Computed values

NH₂/NH-terminated a-Si₃N₄ (4.3 and 4.3 nm⁻², respectively) versus OH-terminated a-SiO₂ (4.1 nm⁻²), initial uptake of HfCl4 after the inhibitor bis(dimethylamino)dimethylsilane (100 Pa; a layer with a one-molecule gap in each cell wherever it stays), P_prec = 10 Pa / transition-state theory on optB88-vdW//r2SCAN+rVV10 (no better than guessing on published processes) (remark: r2SCAN+rVV10 missed its lab check on sticking probabilities; first steps on ideal surfaces, not a film's selectivity; one patch of a glass that a learned potential made; the slab has a lower form; this approach missed its lab check on selectivity; uptake on Si3N4 may be too high; uptake on SiO2 may be too high) / log10(R_Si₃N₄/R_SiO₂) for uptake at 150 °C: 0.1 / log10(R_Si₃N₄/R_SiO₂) for uptake at 250 °C: 0.5 / log10(R_Si₃N₄/R_SiO₂) for uptake at 350 °C: 1.0